DFT results

Pt2CuAl in P4/mmm, Si substituting for Al, 25% Si by r2SCAN meta-GGA => length of lattice vector a 3.957 Å, unit-cell parameter c 3.501 Å, average bond length at the dopant site (12 nearest neighbors) 2.688 Å, ΔV$_{atom}$/V$_{atom}$ -0.341 %
Hf$_3$AlC$_2$ MAX phase by r2SCAN meta-GGA => length of lattice vector a 3.277 Å, unit-cell parameter c 19.60 Å; vs experimental value: a = 3.28, c = 19.66 Å
WAl$_5$ in P6$_3$22 by r2SCAN meta-GGA => length of lattice vector a 4.868 Å, unit-cell parameter c 8.833 Å
PtAg3 in Pm-3m, Ca substituting for Ag, 1 in 24 by r2SCAN meta-GGA => length of lattice vector a 4.069 Å, average bond length at the dopant site (12 nearest neighbors) 2.921 Å, ΔV$_{atom}$/V$_{atom}$ 1.304 %
Sc4Rh2NiGa in R-3m by r2SCAN meta-GGA => length of lattice vector a 4.568 Å, unit-cell parameter c 22.49 Å
V in Im-3m by DFT (PBEsol) => length of lattice vector a 2.958 Å, ρ 6.536 g/cm3, average nearest-neighbor distance 2.562 Å, smallest interatomic separation 2.562 Å; vs experimental value: a = 3.028 Å (bcc, calcium-reduced metal), density 6.1 g/cm³ (293 K)
SnSi$_7$ in Pmm2 by r2SCAN meta-GGA => length of lattice vector a 3.925 Å, b lattice parameter 12.97 Å, unit-cell parameter c 6.819 Å
Y$_3$Sc$_4$InN$_8$ in P$\bar{4}$m2, point defect $\mathrm{P_{N}}$ (site 2 of 4), substitution level 1/16 by r2SCAN meta-GGA => length of lattice vector a 4.755 Å, unit-cell parameter c 9.426 Å, average bond length at the dopant site (6 nearest neighbors) 2.498 Å, ΔV$_{atom}$/V$_{atom}$ 3.850 %
Zn$_2$Si$_2$Bi$_3$P in P1 by DFT (PBEsol) => length of lattice vector a 5.977 Å, b lattice parameter 6.077 Å, unit-cell parameter c 7.209 Å, ρ 6.564 g/cm3, average nearest-neighbor distance 2.453 Å, average nearest-neighbor distance around P (CN = 4) 2.323 Å
SrMgZn in P31m by r2SCAN meta-GGA => length of lattice vector a 7.995 Å, unit-cell parameter c 4.510 Å
Ti$_2$VAu in P4/mmm, point defect $\mathrm{Ni_{Au}}$, substitution level 1/8 by r2SCAN meta-GGA => length of lattice vector a 3.150 Å, unit-cell parameter c 6.290 Å, average bond length at the dopant site (14 nearest neighbors) 2.904 Å, ΔV$_{atom}$/V$_{atom}$ -1.268 %
Ta$_4$NbW in P4/mmm by r2SCAN meta-GGA => length of lattice vector a 3.270 Å, unit-cell parameter c 9.884 Å, ρ 15.72 g/cm3, average nearest-neighbor distance 2.815 Å, smallest interatomic separation 2.795 Å